{"formula": "Al6N3P2As", "sg": "Pm, No. 6", "case": "neutral N-on-P antisite (site 1 of 2), 24-atom supercell, elemental reference states", "xc": "HSE", "remark": "doubtful: it includes the strain energy of another functional's geometry", "formation enthalpy [eV]": -0.58}
{"formula": "Mg2Zn3Ga4", "sg": "Fmmm, No. 69", "case": "Cd replacing Ga, on 1 of 16 sublattice sites", "xc": "PET-OMat-S (machine-learned potential)", "substitutional energy [eV]": 0.04}
{"formula": "(100)-oriented Co2Ge3O8 surface", "sg": "C2/m, No. 12", "case": "thickness t = 14.3 Å", "xc": "HSE12s", "valence band maximum below the vacuum level [eV]": 6.44}
{"formula": "YCu4Al2", "sg": "I4/mmm, No. 139", "case": "Au replacing Cu, on 1 of 16 sublattice sites", "xc": "r²SCAN", "unit-cell edge length a [Å]": 6.390, "unit cell dimension c [Å]": 5.124, "average distance from the dopant site to its 11 nearest neighbors [Å]": 2.786, "volume change per atom [%]": 1.512}